First-principles data

interstitial H in the near-interface region of the Al₂O₃/In-terminated InAs(001) system, 0.9 Å into the amorphous Al2O3 from interface 2, the lower cation-terminated (001) face of InAs against Al2O3, bonded to 1 O at charge +1, bonded to 1 Al at charge -1; r2SCAN (remark: one site in one model; shallow levels aren't counted; includes a wider rearrangement of the stack); stable charge state q for EF anywhere in the InAs band gap 1 e